Calculations on LiMoO2 (P-1) with HSE06 yield a calculated smallest direct gap of 1.95 eV.